Calculated properties

| compound | case | functional | remark | reaction energy of ligand uptake [eV] |
|---|---|---|---|---|
| amorphous-phase Al2O3, θ(F) = 7.2 nm⁻² | reaction AlBr2* + F* + SiBr4(g) → AlBr3* + SiFBr3(g) at a top Al atom (originally bonded to 2 O and 2 F), surface unit cell of 1.11 nm² | RPBE//r2SCAN+rVV10 | not checked against measurements; a state may be metastable; one patch of a glass that a learned potential made; the surface is metastable, as it has a lower form | 0.87 |